Simulation summary

When SnS-type SiGeS₂ monolayer, SiS side up and GeS side down (undisplaced configuration, lattice relaxed independently) is calculated with GGA-PBEsol (remark: not checked against measurements; the gap closes away from the polar form, so it's sensitive to the k-mesh), the total energy minus that of the polar form is 106.79 meV per 4-atom cell.
When a surface Hf atom (bonded to 4 O and 2 F, and to F of the adsorbate; 1.5 Å below the adsorbate-free surface's top heavy atom) beside reacted NF3 (split into NO (with O from the slab, with no bond to the surface) and 3 × F (on Hf)) on HfO₂(001) (monoclinic, fluorinated, bridging F: 7.6 nm⁻²) (adsorbed at a surface density of 0.95 × 10¹⁴ per cm²) is calculated with r2SCAN on r2SCAN+rVV10 geometries (remark: one of several forms of this termination; the surface is metastable, as it has a lower form; other products may be lower), the atoms-in-molecules (AIM) charge on Hf in the ground state is 2.72 e and the final-state partial charge on Hf from Bader analysis, including the charge of the core hole is 2.89 e.
When gaseous NMe2 (name: dimethylaminyl radical) is calculated with CCSD(T)//ωB97X-D3(BJ) (remark: not checked against measurements), the IP_ad (cation rearranges during geometry optimization) is 5.73 eV.
We ran rev-vdW-DF2 on the bond scission of adsorbed CHCHCHCCH that gives CHCHCH* and CHC* on the Al-terminated (100) surface of NiAl (remark: this method missed its lab check) and found that its forward activation barrier from the adsorbed reactant is 1.44 eV.
We ran TASK on r2SCAN geometries on AlAs (F-43m) with Cd replacing 3.12% of the Al atoms (6.8×10²⁰ cm⁻³) (without spin-orbit coupling, periodic arrangement of neutral dopant atoms, undoped bulk r2SCAN cell dimensions) (remark: not checked against measurements) and found that its distance of EF below the VB edge is 0.115 eV and its depth of the Fermi level below the CBM is 2.467 eV.
When an interstitial O2 molecule in amorphous Ga-Zn oxide (Ga:Zn = 5:1) is calculated with HISS (remark: a learned potential made the glass; not checked against measurements, and a related check on crystals missed), the standard deviation of the effective electron-electron correlation energy U over near-void sites is 0.23 eV.
When the CoSi₂(001)/Pca2_1-Hf₀.₅Zr₀.₅O₂(001)/CoSi₂(001) junction in short circuit with Si termination of both electrodes (8 cation planes thick, ordered alloy, fluorite-type CoSi2 strained to fit the film, abrupt single-domain model, polarization counted from cubic fluorite, with 1/2 O added for each outermost cation at its top interface, polarized away from the top interface, at the interface that the polarization points toward) is calculated with r2SCAN+rVV10 (remark: not checked against measurements; the electrode is strained by up to 5.1%), the d_int (last cation plane of the film to first plane of the electrode) is 2.34 Å, the intralayer buckling of the electrode's 1st layer is 0.08 Å, the Bader charge per unit area of the electrode half nearer the interface is 1.94 e/nm², the Bader atomic charge averaged over the film's outermost O atoms is -1.49 e and the z(outermost O) − z(outermost cations) in the film (z pointing outward) is 0.66 Å.
When the reaction Te-O + H2O → Te-OH + H-O of one molecule with one Te-O bond in TeO₂ with an amorphous structure (one bond selected for low ETS, r = 2.13 Å, CN(attacked Te) = 4 O, CN(leaving O) = 2 Te, θ(Te–O–Te) = 112°) is calculated with rev-vdW-DF2 on r2SCAN+rVV10 geometries (remark: not checked against measurements; a learned potential made the glass; other bonds change too), the energy of the pre-reaction complex relative to the gas-phase molecule and the bare glass is -0.43 eV.
When the Na-Mg pair (Naᵢ–Mg_Si) in α-quartz silicon dioxide (P3₂21) (most stable configuration of each charge state) is calculated with r²SCAN (remark: depends on the cell's size; not checked against measurements), the rate of change with pressure of ET − EV for the (0/-1) level is -6 meV/GPa and the d(EC − ET)/dp, 0/-1 level is 99 meV/GPa.
We ran LAK ΔSCF on r2SCAN geometries on a Mo atom (bonded to 1 O at 2.15 Å and 10 Mo at 2.56 to 3.19 Å; 2.2 Å from the defect's centre; in the electrode's outer plane) at an O vacancy (1.7 Å into the monoclinic HfO2(010) from the electrode's outer plane) in a stack of monoclinic HfO₂(010) sandwiched between Mo(110) electrodes with 5.6 additional O atoms/nm² (remark: atoms' shifts narrowly missed their lab check; one small model of the interface) and found that its Mo 3d5/2 core-electron binding energy (CEBE) from the Fermi level, with one-line calibration to experiment is 227.94 eV and its Mo 3d XPS chemical shift from the mean line of the electrode interior in the defect-free stack is -0.24 eV.
We ran rev-vdW-DF2//r2SCAN+rVV10 on the reaction HCl(g) → HCl(surface, split or whole) on hydroxylated (111) surface of MgO bearing 13.1 bridging OH groups per nm², following uptake of 2.2 HCl molecules per nm² (0.92 nm² supercell) (remark: not checked against measurements) and found that its mean reaction energy between zero coverage and this coverage is -0.86 eV and its mean energy change of the reaction on going from 1.1 nm⁻² to this coverage is -0.69 eV.
When one extra Pt atom in nickel disilicide (Fm-3m) (Ni-site kick-out, with the displaced Ni kept in the cell) is calculated with LAK + defect scattering theory (remark: not checked against measurements; the real crystal may never be dilute in its defects; less reliable, as a host atom has left its site), the specific residual resistivity (dilute limit) is 16.8 μΩ cm per at.%.
When oxygen interstitial near the heterointerface of an amorphous HfO₂ film on amorphous In₂O₃ (located 2.4 Å from interface 1 within a-HfO₂, at q = +2 bonded to 1 Hf + 2 O, at q = -2 bonded to 2 Hf + 2 In) is calculated with HSE (remark: one site in one model; the glass itself may hold the carrier; the defect moves or rebonds away from this site; its depth differs with its charge; this method missed its lab check; includes rebonding), the total mass-weighted displacement, +2/+1 is 23.0 amu^½ Å.
When an ordered monolayer of the carboxylic acid C5H10O2 (R-COOH → RCOO* + H*, R = butyl, H* on a surface anion) on bare rutile GeO2(110) (3.74 molecules per nm², 2 per cell) is calculated with rev-vdW-DF2 (remark: sensitive to the slab's thickness), the number of gauche torsions along the tails, Ng is 0 per cell, the mean molecule–substrate bond count is 1.5 per molecule and the average O–Ge bond length (molecule–surface) is 2.00 Å.
We ran GGA-PBEsol on the band of the antisymmetric N-H stretch of weakly hydrogen-bonded NH2 bonded to Si (one mode per cell) at the reacting site after the step N-H* + N-HfCl3* → (N)2HfCl2* + HCl (earlier: HfCl4 binds at N-H and loses Cl as HCl) on β-phase Si₃N₄ (0001) surface with areal densities of 6.0 NH₂/nm² and 6.0 NH/nm² (1.5 nm² surface cell) (remark: another conformer than in r2SCAN+rVV10; the product may have lower forms) and found that its average bond length for the stretching mode is 1.017 Å.
We ran PBEsol on r2SCAN geometries on an excess Be atom in non-crystalline W₂C (inserted into the largest voids, then relaxed, average over sites) (remark: not checked against measurements; a learned potential made the glass; the glass settled further at some sites) and found that its solution energy with respect to elemental bulk Be is -0.46 eV.
When an O atom (neighbours Ga at 1.82 Å (which has 4 O), Ga at 1.86 Å (4 O), Zn at 1.91 Å (3 O); 3.62 Å from the defect) at an O vacancy (charge 0; the missing O was bonded to 2 Ga and 1 Zn; nearest metals Ga at 0.9 Å, Ga at 2.0 Å, Zn at 2.2 Å, Zn at 2.9 Å and Ga at 3.2 Å) in amorphous 2:3:1 indium-gallium-zinc oxide is calculated with r²SCAN (remark: not checked against measurements; a learned potential made the glass; includes a lasting rearrangement of the glass; with the core hole its sign may differ), the O 1s BE shift (initial state only) vs. mean O BE of the defect-free film is 0.54 eV and the initial-state O 1s core-level binding energy shift relative to the same atom in the defect-free structure is 0.72 eV.
We ran DD-PBE0 on HSE06 geometries on Al on Si's site next to Se on Si's site in diamond cubic Si (Fd-3m) (charge 0, spin 1/2, about C3v symmetry, nucleus: Al with 3 Si at 2.41 Å and 1 Se at 2.55 Å, part of the defect, 4.04 Å from the atom with the most spin) (remark: probably depends on the cell's size) and found that its ²⁷Al quadrupolar coupling constant is 18.7 MHz and its Voronoi spin population of the atom is 0.024 electrons.
When the reaction Ru(Me-amd)2(CO)2* → Ru(Me-amd)(CO)2* + Me-amd* on Ru(0001) precovered with 1.9 Me-amd per nm² (1.59 nm² cell, Me-amd: N,N'-dimethylacetamidinate) is calculated with harmonic transition-state theory on optB88-vdW//rev-vdW-DF2 (remark: the same calculation in rev-vdW-DF2 missed its lab check on clean surfaces' barriers; may be too fast, as any rise to the separated fragments isn't counted), the log10(kf/s⁻¹) at 200 °C is 9.5, the log10(kf/s⁻¹) at 300 °C is 10.4, the log10(kf/s⁻¹) at 400 °C is 10.9 and the log10 of the probability of reaction per impinging gas molecule at 300 °C, provided the layer does not block it is 0.0.
We ran HSE on the Y-Sr pair (YHf–SrHf) in HZO (Pc) (polar orthorhombic phase, Hf and Zr in alternate (001) planes, charge 0, spin 1/2, about C1 symmetry, nucleus: O with 2 Zr at 2.11 to 2.13 Å, 1 O at 2.30 Å and 1 Sr at 2.45 Å, with the most spin) (remark: a lower, rearranged state exists) and found that its smallest-magnitude principal value of the ¹⁷O hyperfine tensor is 54.4 MHz, its ¹⁷O A-tensor eigenvalue of intermediate magnitude is 55.8 MHz, its ¹⁷O A-tensor eigenvalue of largest magnitude is -265 MHz and its core spin-polarisation contribution to A_iso(¹⁷O) is 91.7 MHz.
When vacancy-assisted Cd migration in Ru1 Ti1 (Pm-3m) (occupying the Ru lattice site, associated with a missing Ru atom) is calculated with optB86b-vdW on r2SCAN geometries (remark: not checked against measurements), the solute–vacancy binding enthalpy at 0 K (positive when the pair is bound) is 0.08 eV.
We ran r2SCAN+rVV10 on the m-ZrO₂(-111)-supported W_3 cluster (bare support) (most stable flat-lying geometry) and found that its shortest W-W internuclear distance in the cluster is 2.22 Å, its d_min(O_surf) is 2.04 Å, its Q_Bader of the cluster is 0.89 e, its cluster net spin magnetic moment from Hirshfeld analysis is 0.0 Bohr magnetons and its energy to detach the cluster from the support with its shape held frozen (positive if bound) is 6.75 eV.
We ran RPBE on r2SCAN geometries on In substituted at the Ta position in non-crystalline Cu₅₀Ta₅₀ (averaged over the different sites) (remark: not checked against measurements; a learned potential made the glass; only 2 sites gave a value; sites were chosen for an easy hop of the host's atom) and found that its impurity–vacancy binding energy with a neighboring V_Ta (positive values mean attraction) is 0.44 eV and its migration barrier into a neighboring Ta vacancy is 0.15 eV.
We ran optB88-vdW//rev-vdW-DF2 on the reaction CH2CHCH2* → CH2CHCH* + H* on Ni-terminated δ-Ni2Si(100) (axes b < a < c) precovered with 5.7 SiCl per nm² (1.05 nm² cell) (remark: the same calculation in rev-vdW-DF2 missed its lab check on clean surfaces' barriers; the layer rearranges into a higher form than its reference, and a lower one may exist) and found that its forward activation barrier from the adsorbed reactant is 1.46 eV, its activation barrier for the back reaction starting from separately adsorbed products is 0.96 eV and its TS energy shift, covered minus clean surface, gas-referenced is 0.84 eV.